Computed values

Compound  Space group  System  Theory  Remark  Result
HfZrO4  Pc  Sc on Hf's site next to Si on Hf's site, polar orthorhombic phase, Hf and Zr in alternate (001) planes, charge -1  DFT-r2SCAN  such values missed their lab check, which had only other elements  initial-state Zr 3d binding-energy shift from the perfect crystal (one atom 2.8 Å from the defect's centre) -0.11 eV; initial-state Hf 4f binding-energy shift from the perfect crystal (one atom 4.4 Å from the defect's centre) -0.51 eV; initial-state Zr 3d binding-energy shift from the perfect crystal (one atom 5.2 Å from the defect's centre) -0.38 eV
monoclinic ZrO₂  -  nearest-neighbor Y_Zr–Ge_Zr pair, in the q = -1 charge state  DFT-r2SCAN  such values missed their lab check, which had only other elements  initial-state Zr 3d binding-energy shift from the perfect crystal (one atom 2.9 Å from the defect's centre) -0.42 eV; initial-state Zr 3d binding-energy shift from the perfect crystal (one atom 3.1 Å from the defect's centre) -0.20 eV; initial-state Zr 3d binding-energy shift from the perfect crystal (one atom 4.7 Å from the defect's centre) -0.34 eV